Calculated properties

1. the reaction Ir(Me-amd)(CO)2* → Ir(CO)2* + Me-amd* on Ir(111) precovered with 5.6 NH per nm², 1.61 nm² cell, Me-amd: N,N'-dimethylacetamidinate: rev-vdW-DF2 (remark: the layer has a lower arrangement that the search missed; the layer rearranges into a higher form than its reference, and a lower one may exist; the search may have missed a lower arrangement of the layer) length of the breaking Ir-N bond in the transition state 2.32 angstrom, imaginary frequency of the transition state (magnitude, rigid slab) 54 cm⁻¹, net adsorbate charge at the transition state from Bader analysis -0.65 e, ZPE difference between transition state and initial state -0.05 eV
2. TaB2 in P6/mmm, Au migration by the vacancy mechanism, on Ta's site, paired with a vacancy of Ta: r²SCAN (remark: this method missed its lab check; the ideal crystal is unstable in this method) diffusion activation energy at constant vacancy concentration 4.51 eV
3. amorphous indium gallium zinc oxide with an atomic ratio of In:Ga:Zn = 3:2:1, O atom (neighbours Ga at 1.90 Å (which has 4 O), Ga at 1.95 Å (5 O), In at 2.07 Å (6 O)), non-defective cell, melt-quench realization 3, spectrum broadened by 1 eV, photon energies calibrated using the experimental ZnO peak: LAK with a full core hole on r2SCAN geometries (remark: such values missed their lab check; a learned potential made the glass) X-ray absorption onset E_onset at the O K edge (0.25 Mb criterion) 531.98 eV, spectral centroid Ec of the oxygen K-edge absorption in the range 528 to 548 eV 539.01 eV, O K-edge XANES peak energy (peak 1 of 3) 533.9 eV, energy of the 2nd of 3 maxima in the oxygen K-edge X-ray absorption spectrum 538.1 eV, E_peak (O K-edge absorption, peak 3 of 3) 543.7 eV
4. pristine β-Si₃N₄(0001), intact adsorbed Ti(OiPr)4, adsorption density 0.67 nm⁻²: r2SCAN on r2SCAN+rVV10 geometries (remark: the surface is metastable, as it has a lower form) adsorption-induced vacuum level shift ΔE_vac (relative to the surface without adsorbate) -1.58 eV
5. H transfer to the surface (SiH₄* → SiH₃* + H*) on the Si-terminated (112) slab of tetragonal WSi₂ with a preadsorbed Cl layer of 8.0 atoms nm⁻², lateral cell area: 1.24 nm²: r2SCAN+rVV10//rev-vdW-DF2 (remark: the same calculation in rev-vdW-DF2 missed its lab check on clean surfaces' barriers; the surface itself rearranges; the layer rearranges into a lower form than its reference; the layer has a lower arrangement that the search missed; counts from the reactant's rearranged layer; may include a further rebuilding of the surface) intrinsic activation energy of the surface step, from the adsorbed reactant 1.65 eV
6. Be-alloyed rock-salt SrO containing 1 Be in place of Sr per 16 formula units, fully optimized at 0 GPa, space group R3m, pseudocubic axes chosen so that a ≤ b ≤ c: r2SCAN+rVV10 (remark: this method missed its lab check) soft-mode frequency (E ∥ a) 218 cm⁻¹, frequency of the soft mode polarized along b 218 cm⁻¹, ω_soft (E ∥ c) 218 cm⁻¹, soft-mode share of the a-axis lattice permittivity 0.31, soft-mode dielectric strength normalised to the sum over all polar phonons (E ∥ b) 0.31, soft-mode fraction of the ionic dielectric tensor component ε_ion,cc 0.31
7. N₂O(a) → N₂(a) + O(a) on Ru(0001) precovered with 1.3 2,4-dimethylpentadienyl/nm², 1.59 nm² cell, dmpd: 2,4-dimethylpentadienyl: RPBE//rev-vdW-DF2 (remark: not checked against measurements) ΔrE for separately adsorbed species -2.79 eV
8. 4H-SiC in P63mc, S on C's site next to a vacancy of Si, 4H polytype, charge -1, spin 1/2, on the hexagonal site of C and the quasi-cubic site of Si, about C1 symmetry, nucleus: S with 3 Si at 2.16 to 2.18 Å, part of the defect, 3.02 Å from the atom with the most spin: PBEsol on HSE06 geometries (remark: the isotropic part lacks core polarization) isotropic component of the sulfur-33 hyperfine interaction 0.38 MHz, ³³S anisotropic hf interaction constant b (A_parallel = a_iso + 2b) 1.28 MHz
9. pre-reactive complex for the protonolysis reaction NbF₄I + HI → NbF₃I₂ + HF in the gas phase, singlet spin state: ωB97X-D3(BJ) entropy relative to the separated reactants at 298 K and 1 bar -127.8 J/(mol K), Hirshfeld fragment charge (first reactant) -0.21 e
10. OH-terminated MgO(111) (initial bridging hydroxyl density 13.1 nm⁻²) with 6.6 OH/nm² exchanged for F, reaction OH(surface) + 1/2 F2(g) → F(surface) + 1/2 O2(g) + 1/2 H2(g), A = 0.92 nm² per surface cell: RPBE//r2SCAN+rVV10 (remark: not checked against measurements) average reaction energy from zero to this coverage -1.27 eV
11. α-Al2O3 in R-3c, Mn on Al's site, charge -1, spin 5/2, about C3 symmetry, nucleus: Al with 6 O at 1.85 to 1.99 Å, 3.41 Å from the atom with the most spin, mean of 3 alike: HSE06 (remark: the isotropic part lacks core polarization) a_iso(²⁷Al) 1.57 MHz, ²⁷Al dipolar hyperfine coupling b (A∥ = a_iso + 2b) 0.56 MHz
12. gaseous AlOBr, name: bromooxoaluminium: binary-encounter-Bethe (BEB) theory on Hartree-Fock orbitals with an ωB97M-V threshold (remark: this method missed its lab check) total electron-impact ionization cross section at the peak 8.28 Å²
13. amorphous Al₂O₃ film on amorphous InGaZnO₄, O atom (bonded to 3 Al at 1.73 to 1.95 Å; 3.0 Å from the defect's centre; 3.1 Å into the amorphous Al2O3 from the interface) at an O vacancy with added Cl (charge +1; 2.1 Å into the amorphous Al2O3 from the interface) in a stack: PBEsol ΔSCF on HSE06 geometries (remark: atoms' shifts narrowly missed their lab check; one small model of the interface; includes a wider rearrangement of the stack) O 1s BE shift (reference: mean peak position inside the amorphous Al₂O₃, defect absent) 0.49 eV, initial-state term of the O 1s XPS chemical shift, measured from the mean peak position within the amorphous Al₂O₃ layer of the model without the defect 0.45 eV, screening contribution to the O 1s binding-energy shift with respect to the average inside the a-Al₂O₃ without the defect 0.04 eV
14. H/GaP(001)-(2×2), reaction GaCl3(g) + H* → GaCl2* + HCl(g) (exchange with a surface group; the molecule's Cl atom bonds to the surface group's H atom, and the rest of the molecule stays on the surface) at a surface P atom, each dimer capped by a single H, 1.18 nm² supercell: rev-vdW-DF2//r2SCAN+rVV10 (remark: not checked against measurements; no saddle was found) barrier height ΔE‡ referenced to the adsorbed reactant state 1.94 eV
15. one Pb atom on free-standing single-layer 1H-MoS₂ with a lone substitutional Re on one Mo position, adsorbed state, relaxed: r2SCAN+rVV10 (remark: the spin state depends on the k-mesh) site-projected moment of Pb (Hirshfeld scheme) 1.30 μB, net spin moment 3 μB
16. clean anatase TiO₂(101), reaction H2O → OH* + H* (dissociative adsorption), lateral cell size 1.16 nm²: HSE06-D3(BJ)//r2SCAN+rVV10 theoretical thin-slab band gap with surface states for the starting surface 4.04 eV, slab HOMO energy vs. vacuum before reaction -8.58 eV, vacuum-referenced LUMO level of the slab prior to the reaction -4.55 eV, theoretical E_LUMO − E_HOMO of the thin slab in the TS configuration (surface states counted) 3.97 eV, theoretical thin-slab band gap including surface states with the products adsorbed 4.03 eV
17. oxygen interstitial close to the amorphous Al₂O₃/amorphous In₃GaZn₂O₈ interface, 3.4 Å into amorphous In₃GaZn₂O₈ from interface 2, bonded to 1 In + 1 O + 1 Zn at charge 0 and to 1 In + 2 Zn at charge -2: TASK (remark: one site in one model; a metastable level in HSE06; the glass itself may hold the carrier; the same calculation in HSE06 missed its lab check) 0/-1 trap level above the valence band edge of amorphous In₃GaZn₂O₈ 0.92 eV
18. cubic cobalt disilicide (CoSi₂) in Fm-3m, cubic, Os(Co): optB86b-vdW on r2SCAN geometries (remark: not checked against measurements) Os impurity formation energy, referenced to bulk Os and bulk Co 1.43 eV
19. alpha-quartz SiO2 in P3221, Hf on Si's site next to P on Si's site, charge 0, spin 1/2, about C1 symmetry, nucleus: O with 1 Si at 1.62 Å and 1 P at 1.65 Å, 1.65 Å from the atom with the most spin: PBEsol on HSE06 geometries (remark: this charge is never the stable one) ¹⁷O Fermi contact term -171 MHz, A_dip(¹⁷O) (A∥ = A_iso + 2A_dip) -21.0 MHz, ¹⁷O quadrupolar coupling constant CQ -6.12 MHz, atomic spin population (Voronoi partitioning) 0.142 electrons
20. cubic gallium arsenide, Cᵢ, total spin moment of 1 μB in the +1 charge state and 2 μB in the 0 charge state, with a metastable structure in the +1 charge state: r2SCAN + one-dimensional multiphonon theory with HSE06 coupling (remark: the spin is unsure; such values missed their lab check badly, and real capture can be far faster) hole-capture cross section of the 0 charge state at 300 K, direct multiphonon process 4.4e-15 cm²
21. OH-terminated amorphous Ta₂O₅ (4.7 OH nm⁻²), surface O atom (bonded to H and Ta, and to Ta of the adsorbate; 2.2 Å below the adsorbate-free surface's top heavy atom) beside the adsorbed product of the step O-H* + Ta(NtBu)(NEt2)3 → O-Ta(NtBu)(NEt2)2* + HNEt2, adsorption density 0.79 nm⁻²: r2SCAN on r2SCAN+rVV10 geometries (remark: one small patch, and a learned potential made the glass; the surface is metastable, as it has a lower form; the product may have lower forms) Bader charge on O in the ground state -1.32 e, final-state partial charge on O from Bader analysis, including the charge of the core hole -0.85 e
22. amorphous indium gallium zinc oxide with an atomic ratio of In:Ga:Zn = 10:1:1, O atom (bonded to 4 In; 2.48 Å from the defect) at an O vacancy (charge 0; the missing O was bonded to 4 In; nearest metals In at 1.4 Å, In at 2.1 Å, In at 2.2 Å, In at 2.5 Å and In at 3.8 Å): r²SCAN (remark: such values missed their lab check; a learned potential made the glass; it may ionize in a larger cell) oxygen-17 quadrupolar coupling C_Q -1.82 MHz, EFG tensor asymmetry 0.77
23. o-Hf₀.₅Zr₀.₅O₂(100)/a-SiO₂ heterostructure, O atom (bonded to 1 Zr at 1.91 Å and 1 Hf at 1.95 Å with an angle of 154°; 2.2 Å from the defect's centre; 0.8 Å into the orthorhombic Hf0.5Zr0.5O2 from the interface) at an O vacancy (charge +2; 3.0 Å into the orthorhombic Hf0.5Zr0.5O2 from the interface) in a stack: r2SCAN ΔSCF on HSE06 geometries (remark: atoms' shifts narrowly missed their lab check; one small model of the interface; the alloy is an ordered stand-in) O 1s binding energy shift with respect to the same atom without the defect 0.39 eV
24. indium zinc oxide (amorphous, 1 In per 3 Zn), Zn atom (bonded to 4 O at 1.90 to 2.03 Å), pristine structure from quench run 6: HSE06 on r2SCAN geometries (remark: such values missed their lab check; a learned potential made the glass) ⁶⁷Zn NMR quadrupolar coupling parameter C_Q 26.8 MHz
25. Mg-doped polar orthorhombic (Pca2_1) Hf₀.₅Zr₀.₅O₂ with Mg on 3.12% of cation sites, compensating vacancies on 1.56% and uncompensated vacancies on 1.56% of the O sites, stress-free, single Zr₁₆Hf₁₅MgO₆₂ special quasirandom structure, collective polarization reversal through the nonpolar tetragonal intermediate: r²SCAN (remark: the same calculation in r2SCAN+rVV10 missed its lab check; real films switch at far lower fields) intrinsic coercive field from the maximum slope of the switching path, forward 10.3 MV/cm, intrinsic coercive field from the maximum slope of the switching path, backward 10.2 MV/cm
26. heavily tellurium-doped AlN (P63mc, 2.78% of the nitrogen replaced, 1.3×10²¹ dopant atoms/cm³), periodic charge-neutral dopants, lattice of the undoped crystal from r2SCAN, site point group m, no spin-orbit coupling: HSE06 on r2SCAN geometries (remark: not checked against measurements; the valence band edge is ill-defined) theoretical band center of the majority-spin Te p states within the gap relative to E_VBM 0.63 eV, theoretical majority-spin Te p in-gap band minimum relative to the VBM 0.21 eV, theoretical upper edge of the majority-spin tellurium p level in the band gap above the valence-band maximum 1.10 eV, occupation of the in-gap majority-spin Te p state 100 %, Te weight of the majority-spin Te p gap level 44 %
27. θ-TaN(0001), with a full layer of NH in the places of the next N, C atom (in C3H9Si; bonded to 3 H and Si; one of 3 alike) of the adsorbed product of the step N-H* + SiMe3(NMe2) → N-SiMe3* + HNMe2, adsorption density 1.12 nm⁻²: RPBE ΔSCF on r2SCAN+rVV10 geometries (remark: not checked against measurements; an idealized termination; the program warned about the relaxation's electronic state; the slab is probably too thin, so it may be 0.4 eV off; the product may have lower forms; the hole is probably overscreened in this small cell) core-level C 1s binding-energy shift (relative to C bonded to 3 H and Si in gaseous SiMe3(NMe2), after adding the adsorbate-free surface's work function) -2.29 eV
28. indium gallium oxide (amorphous, 1 In per 2 Ga), O atom (bonded to 2 In and 1 Ga at 1.91 to 2.05 Å), pristine structure from quench run 3: HSE06 on r2SCAN geometries (remark: such values missed their lab check; a learned potential made the glass) oxygen-17 quadrupolar coupling C_Q 5.47 MHz
29. C-type yttrium oxide, F(O)–Zr(Y) pair, charge -1, spin 1/2, on the Y site with 6 O at a mean 2.28 Å, about C1 symmetry, nucleus: F with 3 Y at 2.27 to 2.38 Å, part of the defect, 2.31 Å from the atom with the most spin: HSE06 (remark: in a test radical the isotropic part was over 25% off the all-electron value) a_iso(¹⁹F) 10.9 MHz, anisotropic ¹⁹F hyperfine constant b (A∥ = a + 2b) 2.05 MHz
30. beryllium-doped InAlP₂ (P-4m2) containing 6.8×10²⁰ cm⁻³ of substitutional Be_In (6.25% of that sublattice), ordered alloy phase, periodic dopants in the neutral charge state, undoped r2SCAN lattice vectors, spin-orbit effects omitted: HSE06 on r2SCAN geometries (remark: not checked against measurements) depth of the Fermi level below the VBM (pristine host, same hole density, compensating jellium) 0.233 eV
31. thermal ALD of MoSi₂ by sequential MoF₅, then SiCl₄, then H₂ exposures on Mo/Si-terminated tetragonal-phase MoSi₂(110), doses: 10 Pa for 2 s then 100 Pa for 10 s then 100 Pa for 10 s, with 5 s purges: a mean-field microkinetic model on optB88-vdW//rev-vdW-DF2 (worse than guessing on published processes) (remark: this model missed its lab check; growth from the precursor alone may be false; self-limited growth, off the film's composition; not yet steady; the outcome rests on a by-product's vapour pressure, which is very unsure) net Mo gain per ALD cycle at a substrate temperature of 200 °C 0.35 atoms/nm², net Si gain per ALD cycle at a substrate temperature of 200 °C 0.00 atoms/nm²
32. TiN(111) slab capped by a complete layer of NH in place of the next N plane, O atom (bonded to Ti of the surface; accepting an H bond from N) of reacted O3 (split into HO2 (with H from the slab, on Ti) and O (on Ti)), adsorption density 1.08 nm⁻²: PBEsol ΔSCF on r2SCAN+rVV10 geometries (remark: not checked against measurements; an idealized termination; other products may be lower) O 1s XPS BE shift (ref. O bonded to O in O₃ gas, adsorbate-free surface WF added) -10.39 eV